Within r²SCAN, the (101) surface of ZnGa2GeN4 in I-42m (ending in half a plane of Zn over N) is found to have an outward relaxation of surface Zn atoms relative to the slab center of -0.37 Å. Within r²SCAN, the (101) face of SrIr2Ge2 in I4/mmm (terminated by Ge over Ir) is found to have a surface energy σ of 1.4 J/m2. The (101) surface of Cu2GaAl3 in P-4m2 (ending in GaAl over 2 Cu) was studied in r²SCAN, where its electron work function equals 4.5 eV. LiSnI4 in C2/m was studied in r2SCAN+rVV10, where its energy cost of exfoliation per unit area (ΔE_exf) equals 12.5 meV/Å², its E_exf per atom equals 64 meV per atom, its exfoliation energy from a more stable stacking equals 13.8 meV/Å², its N(E_F) of the monolayer equals 0.61 per eV per atom and its work function of the layer equals 5.70 eV.